Task: estimate the r2SCAN-D4//ωB97X-D3(BJ) result for the fragmentation of an isolated CF3CH2CF3 molecule into CF3CH2⁻ and CF3 upon electron attachment (parent molecule: 1,1,1,3,3,3-hexafluoropropane) (remark: not checked against measurements).
Answer: thermochemical threshold energy at 0 K 2.51 eV

Q: What does CCSD(T)//ωB97X-D3(BJ) give for the gas-phase ion-pair formation e⁻ + ZrMeF → ZrMe⁺ + F⁻ + e⁻ (remark: not checked against measurements; a ground state's spin is unsure)?
A: The thermochemical threshold energy at 0 K is 9.56 eV.